Simulation summary

r2SCAN with half a core hole predicts that an O atom (neighbours Ga at 1.95 Å (which has 4 O), Zn at 2.04 Å (4 O), Zn at 2.07 Å (5 O), In at 2.10 Å (5 O)) in glassy InGaZnO$_4$ (defect-free, quenched sample 1, 1 eV broadening, energy scale calibrated to ZnO's measured peak) (remark: such values missed their lab check; a learned potential made the glass) has an O K-edge onset energy (σ = 0.25 Mb) of 531.75 eV, an E$_{centroid}$ (O K-edge XAS, 528–548 eV) of 538.86 eV, an oxygen K-edge absorption peak energy (1st of 2 peaks) of 534.9 eV and an O K-edge XAS peak position (peak 2 of 2) of 540.1 eV.